monoclinic HfO2 (P21/c), Si on Hf's site next to interstitial N, charge +2, C1 symmetry, local vibrational mode: the 4th highest of 4, mainly a stretch of O-Si by DFT-r2SCAN (remark: may lie within the host's longitudinal optical band) -> fraction of the mode's kinetic energy on one O atom 1.68 Å from the defect Si atom 0.31, fractional contribution of the defect's silicon atom to the kinetic energy of the mode 0.23, fraction of the mode's kinetic energy on one O atom 1.64 Å from the defect Si atom 0.06, fraction of the mode's kinetic energy on one O atom 1.74 Å from the defect Si atom 0.04, fraction of the mode's kinetic energy on one O atom 1.32 Å from the defect N atom 0.04, fraction of the mode's kinetic energy on one O atom 1.31 Å from the defect N atom 0.03
layered hexagonal GaN alloyed with La (8.33% of the cation sublattice), flat layers imposed, clamped to the wurtzite phase's (0001) plane at 0% biaxial strain, one quasi-random Ga44La4N48 cell by DFT-PBEsol (remark: not checked against measurements) -> lattice constant a 3.253 angstrom, lattice parameter c 5.341 angstrom
undoped tetragonal HfO2 (P42/nmc) with charge-uncompensated vacancies on 3.12% of O sites, clamped to the polar phase's (111) plane at +2% biaxial strain, in its own lowest orientation, Hf32O62 cell by DFT (LDA) (remark: the same calculation in r2SCAN+rVV10 missed its lab check; the tetragonal cell is distorted, and is tetragonal only on average) -> orientationally averaged static dielectric constant, clamped cell 32.9, clamped out-of-plane static dielectric constant, with the fourfold axis tilted about 55° from the normal 28.8, ε_min^S (static, smallest principal value) 19.9, intermediate principal value of the clamped static dielectric tensor 36.7, highest principal static relative permittivity at constant strain 42.2
silyl-transfer reaction MoOCl4 + Si2H6 → MoO(SiH3)Cl3 + SiH3Cl in the gas phase by ωB97X-D3(BJ) -> reaction entropy change ΔS at 298 K and a pressure of 1 bar 11.3 J/(mol K), ΔZPVE from reactants to products 4.3 kJ/mol
Si dangling bond (backed by two Ge and one Si) with added O near the interface of HfO2/SiO2 on Si0.75Ge0.25(001) strained to Si, 0.6 Å into the Si0.75Ge0.25 from interface 4, the lower (001) face of Si0.75Ge0.25 against SiO2 by DFT-HSE06 (remark: one site in one model; the passivant also bonds to other atoms) -> net magnetic moment (spin only) in charge state -1 0.00 Bohr magnetons, d_min of the O atom (bond to Si, q = -1) 1.613 angstrom, IAO charge of the O atom, charge state -1 -0.91 e
gaseous GaHF2 by RPBE//r²SCAN+rVV10 (remark: only r2SCAN+rVV10 has a lab check's verdict) -> dimerization energy per dimer, negative if bound -1.19 eV
In-Ga-Zn oxide (amorphous, 1:1:4 metal atomic ratio), O atom (bonded to 2 In and 2 Zn; 2.60 Å from the defect) at an O vacancy holding one H (charge +1; as H on metal; the missing O was bonded to 1 In, 1 Ga and 1 Zn; nearest metals In at 1.8 Å, Zn at 2.5 Å, Ga at 2.6 Å, In at 3.2 Å and Zn at 3.4 Å) by DFT-r2SCAN (remark: not checked against measurements; a learned potential made the glass; without the cell's charged background, about 0.2 eV higher per unit of positive charge; with the core hole its sign may differ) -> initial-state ΔBE(O 1s) vs. the O mean in the defect-free film 0.34 eV, defect-induced initial-state shift in the O 1s binding energy of the same atom 0.22 eV
atomic Cl adsorbed on Ru(0001), with a quarter layer of O in hcp hollows (2×2), coverage 0.99 per nm² by vdW-DF2 (remark: not checked against measurements) -> E_ads (negative for stable adsorption) -2.84 eV, adsorption energy relative to ½ Cl2 -1.70 eV